- amorphous HfO2 with 6.7 OH per nm², reaction Hf(NMe2)4 → HfC8H24N4(H)* (in which the surface's O-H bond parts, with what it took from the surface in brackets; Hf(NMe2)4 = tetrakis(dimethylamido)hafnium) at a full inhibitor layer of pivalic acid (bound by tBuCOOH + OH* → C5H9O2* + H2O; 3.3 per nm²), 1.19 nm² cell: r²SCAN+rVV10 (remark: an unconfirmed saddle; one patch of a glass that a learned potential made) d(N–H) of the reacting pair at the TS 1.36 angstrom, d(O–H) of the reacting pair at the TS 1.22 angstrom